Simulation summary

When the (010) surface of AgHg2InS4 [Cm] (6.2 Å film) is calculated with HSE06, the IP is 6.10 eV. When Rh substituting for Pt (site 3 of 3) in a sheet of VPt3S2Se6 (11.1% Rh) is calculated with HSE06, the IP is 5.96 eV. When a (100) slab of Cu2 Ni1 O3 [Pmmn] (5.9 Å slab) is calculated with HSE06 (remark: not the ground state; doubtful), the IP is 4.98 eV. We ran LDA on a (010) slab of ordered Hg₀.₄Zn₀.₆Te [Cm] (6.6 Å slab) and found that its IP is 5.28 eV. When a (010) slab of P1 Sb1 Sn1 Zn1 [Cc] (4.2 Å slab) is calculated with r2SCAN, the IP is 5.12 eV. When a 2D form of Se4 Sn1 Ti1 [P2/c] (1L nanosheet) is calculated with HSE06+D3, the IP is 6.29 eV. When a 2D form of Cl1 Sb1 Se1 [P6₃mc] (2-layer stack) is calculated with SCAN (remark: doubtful), the IP is 6.81 eV. We ran HSE06 on a neutral Si vacancy (site 3 of 3) in a sheet of SiAs (36-atom cell) and found that its IP is 5.47 eV. We ran MVS on a (100) slab of Au1 Rb1 S2 Se1 [C2/c] (9.1 Å slab) (remark: doubtful: the cells may differ in a second way, such as a distortion that only some of them made, so their differences needn't come from the stated change) and found that its IP is 5.01 eV. When neutral antisite Sc on the Br sublattice in a sheet of ScOBr (scandium oxybromide) (periodic cell with 24 atoms) is calculated with TASK (remark: doubtful), the IP is 2.04 eV. We ran HISS on a (100) slab of ordered Cs₀.₆Rb₀.₄I [C2/m] (22.9 Å slab) and found that its IP is 5.80 eV. When a (100) slab of Li3 O4 U1 [I4/mmm] (4.4 Å slab) is calculated with PBEsol, the IP is 2.23 eV. We ran r2SCAN on a (100) slab of ordered Mg₀.₄Zn₀.₆S [I-4m2] (5.8 Å slab) and found that its IP is 6.03 eV. When a (110) slab of Pb3 Se1 Sn2 Te4 [I4/mmm] (12.6 Å slab) is calculated with r²SCAN+rVV10, the IP is 4.26 eV. When a (100) slab of Mg1 S2 Te1 Zn2 [Imm2] (10.0 Å slab) is calculated with MS0, the IP is 5.24 eV. We ran LAK on a (001)-cut slab of SrS (strontium sulfide) (~15 Å thick, outermost Sr replaced by Zn) and found that its IP is 6.85 eV.